First-principles data

We ran r²SCAN+rVV10 on atomic H adsorbed on a free sheet of graphene (surface concentration 0.77E14 cm-2) and found that its closest bonding distance of adsorbate H to surface C is 1.12 Å.